Simulation summary

| formula | symmetry | method | result |
|---|---|---|---|
| actinium tin iodide Ac$_2$SnI$_2$ | #166 | r²SCAN+rVV10 | electron affinity of the monolayer 3.97 eV; monolayer thickness between outermost atomic centers 7.73 Å; layer strain upon isolation from the bulk 0.0 %; bulk layer spacing d 10.97 Å; closest interlayer contact distance 4.28 Å |
| Au(SeO$_3$)Cl | #2 | r²SCAN+rVV10 | electron affinity of the monolayer 5.44 eV; monolayer thickness between outermost atomic centers 3.41 Å; bulk layer spacing d 4.16 Å; closest interlayer contact distance 2.78 Å |
| Sr2EuI6 | C2/m | r²SCAN+rVV10 | electron affinity of the monolayer 2.83 eV; net magnetisation M of the isolated layer 7 μB per formula unit; monolayer thickness between outermost atomic centers 3.64 Å; layer strain upon isolation from the bulk -0.3 %; bulk layer spacing d 6.96 Å; closest interlayer contact distance 4.30 Å |
| PbSb$_2$Te$_4$ | #166 | r²SCAN+rVV10 | electron affinity of the monolayer 4.23 eV; monolayer thickness between outermost atomic centers 11.20 Å; layer strain upon isolation from the bulk -0.4 %; bulk layer spacing d 14.10 Å; closest interlayer contact distance 3.87 Å |
| FrSbO3 | R-3 | r²SCAN+rVV10 | electron affinity of the monolayer 0.75 eV; monolayer thickness between outermost atomic centers 5.95 Å; layer strain upon isolation from the bulk -0.4 %; bulk layer spacing d 8.52 Å; closest interlayer contact distance 4.08 Å |
| SnTeSe$_4$ | #12 | r²SCAN+rVV10 | electron affinity of the monolayer 5.15 eV; monolayer thickness between outermost atomic centers 3.28 Å; bulk layer spacing d 6.25 Å; closest interlayer contact distance 3.74 Å |
| FeCl3 | P312 | r²SCAN+U+rVV10 | electron affinity of the monolayer 5.87 eV; net magnetisation M of the isolated layer 5 μB per formula unit; monolayer thickness between outermost atomic centers 2.74 Å; layer strain upon isolation from the bulk 0.3 %; bulk layer spacing d 5.80 Å; closest interlayer contact distance 3.58 Å |
| silver rhenium bromide Ag$_2$ReBr$_6$ | #148 | r²SCAN+rVV10 | electron affinity of the monolayer 4.99 eV; monolayer thickness between outermost atomic centers 2.99 Å; bulk layer spacing d 5.90 Å; closest interlayer contact distance 3.73 Å |
| Li$_3$(TeO$_3$)(OH) | #11 | r²SCAN+rVV10 | electron affinity of the monolayer 0.97 eV; monolayer thickness between outermost atomic centers 5.39 Å; bulk layer spacing d 6.00 Å; closest interlayer contact distance 2.31 Å |
| platinum tin selenide Pt$_2$SnSe$_6$ | #12 | r²SCAN+rVV10 | electron affinity of the monolayer 4.51 eV; monolayer thickness between outermost atomic centers 3.02 Å; bulk layer spacing d 5.83 Å; closest interlayer contact distance 3.65 Å |
| scandium indium telluride ScInTe$_3$ | #36 | r²SCAN+rVV10 | electron affinity of the monolayer 4.61 eV; monolayer thickness between outermost atomic centers 8.34 Å; bulk layer spacing d 10.91 Å; closest interlayer contact distance 4.15 Å |
| YPuBr6 | C2 | r²SCAN+rVV10 | electron affinity of the monolayer 5.00 eV; monolayer thickness between outermost atomic centers 3.21 Å; bulk layer spacing d 6.30 Å; closest interlayer contact distance 3.90 Å |